Ta2Ni(110) on LaSeF(0001) | r2SCAN+rVV10 | minimum distance across the interface d_min: 2.54 Å | interface dipole potential: -0.73 eV
MgAg(100) on CaS(100) | r2SCAN+rVV10 | minimum distance across the interface d_min: 2.64 Å | interface dipole potential: 1.24 eV
Fd-3m HfMo2(100) on I41/a SrZnF4(001) | r2SCAN+rVV10 | minimum distance across the interface d_min: 2.15 Å | interface dipole potential: 0.86 eV
P63/mmc V2GaC(0001) on Fd-3m Ge(111) | r2SCAN+rVV10 | minimum distance across the interface d_min: 2.48 Å | interface dipole potential: -0.02 eV